Calculated properties

We ran r2SCAN+rVV10 on Sc5Se6S2 in R-3m and found that its incompressibility is 52 GPa.